* Ni2InBi [Pmn21], +1.2% uniaxial strain along [010]: DFT-PBEsol unit cell dimension a 3.968 angstrom, cell length b 6.512 angstrom, cell length c 5.262 angstrom, crystal density 10.78 g/cm³, mean distance to the closest neighbouring atom 2.590 angstrom, minimum first-shell distance around Ni 2.509 angstrom
* yttrium lutetium oxide (Y₃LuO₆) [R3, no. 146], under biaxial strain of +2.4% in the (0001) plane: DFT-PBE unit cell dimension a 5.902 angstrom, cell length c 14.78 angstrom, crystal density 6.007 g/cm³, mean distance to the closest neighbouring atom 2.259 angstrom, minimum first-shell distance around Y 2.265 angstrom, maximum distance from Y to its first-shell neighbors 2.375 angstrom
* GeSiO₄ [P2, no. 3]: PET-OMAD-S (machine-learned potential) atomic volume 13.2 Å³ per atom
* tantalum tungsten carbide (TaWC₂) [P4/mmm, no. 123], under biaxial strain of +3.6% in the (100) plane: DFT-r2SCAN cell length c 4.591 angstrom, crystal density 14.28 g/cm³, mean distance to the closest neighbouring atom 2.221 angstrom, minimum first-shell distance around C 2.221 angstrom, maximum distance from C to its first-shell neighbors 2.295 angstrom, strain perpendicular to the (100) plane -2.275 %
* hafnium vanadium carbide (HfV₂C₃) [C2/m, no. 12]: SevenNet-l3i5 (machine-learned potential) G_Hill 153.5 GPa, VRH-averaged elastic modulus E 387.1 GPa
* TiMoCN [R3m, no. 160]: LDA (VWN) DOS near EF (about ±0.2 eV) 0.397 states/eV per atom, mean magnitude of the group velocity on the Fermi surface 5.186 10⁵ m/s
* gallium sulfide (GaS), atomically thin sheet, under an in-plane biaxial strain of +3%: DFT-r2SCAN ionization potential 6.29 eV
* NaH [Fm-3m]: HSE06@PBE theoretical minimum vertical band gap 5.754 eV
* AuZn2 [I4/mmm], +0.75% uniaxial strain along [110]: vdW-DF-cx minimum optical phonon frequency ω_min at the Γ point (imaginary modes negative) 122.3 cm⁻¹
* cadmium mercury zinc sulfide (CdHg₂Zn₂S₅) [Imm2, no. 44], under biaxial strain of +1.5% in the (010) plane: PET-MAD-S 1.6 (machine-learned potential) strain energy per atom 3.061 meV/atom, direction-averaged in-plane stress σip (positive for tension) 1.406 GPa
* Ga₄PAs₃ [Amm2, no. 38]: DFT-r2SCAN maximum distance from P to its first-shell neighbors 2.401 angstrom
* Ga₄Se₃S [P3m1, no. 156], under biaxial strain of -3% in the (0001) plane: rev-vdW-DF2 (remark: doubtful) CBM effective mass 0.38 m0
* Cu3Au-type Ni₃Mn: DFT (LDA) magnetization M 1.03 μ_B/atom [expt.: saturation moment per atom = 1.1 μB (Cu3Au(L1_2) type, ordered, extrapolated to 0 K, highest reported value)]
* trigonal LiNbO₃: DFT-PBE theoretical band gap 3.61 eV [expt.: optical gap = 3.7 eV (298 K)]
* copper germanide (Cu₅Ge₂) [R3̄m, no. 166]: DFT-PBE atomic volume 14.1 Å³ per atom
* Cu-Al compound Cu₄Al₃ [C2/m, no. 12]: DFT-PBEsol atomic volume 12.8 Å³ per atom